DFT results

At the r2SCAN level, S substituting for P (site 3 of 3) in CuSi2P3 (space group Cc) (1 in 18) shows a length of lattice vector a of 6.368 Å, a unit cell dimension b of 11.11 Å, a unit-cell edge length c of 6.391 Å, an average distance from the dopant site to its 4 nearest neighbors of 2.351 Å and a ΔV_atom/V_atom of 0.005 %.

At the optB88-vdW level, Ti2PdAl8 (space group P4/mmm) shows a DOS within ~0.4 eV of E_F of 0.480 states/eV per atom.

At the SevenNet-l3i5 (machine-learned potential) level, a Bi atom occupying a Sn lattice site in cadmium metastannate (space group Pnma, #62) (substituted fraction x = 1/8) shows a substitution energy E_sub of 2.30 eV.

According to LDA, a N atom occupying a Se lattice site (next to 2 Ti and 1 Zr) in ZrTiSe4 (space group P2/m, #10) (substituted fraction x = 1/16) has a DOS within ~0.4 eV of E_F of 0.217 states/eV per atom.

According to PBEsol, neutral interstitial As in Ti3C2As (space group P63/mmc, #194) (pure-element reservoirs, 48-atom supercell) has a defect formation energy of 5.10 eV.

According to rVV10, a 2D sheet of molybdenum(IV) telluride (space group P63mc, #186) (2-layer-thick film) has a cleavage energy of 0.47 J/m2.

At the MS0 level, the (100) surface of Mg5Se4Te (space group I-4m2) (4.3 Å film) shows a theoretical bandgap of 3.10 eV.

At the PET-MAD-S 1.6 (machine-learned potential) level, RhZn8 (space group I4/mmm) (remark: doubtful: it relaxed to a cell whose proportions differ from the given one's by over 8%) shows an E_form of -0.16 eV atom⁻¹.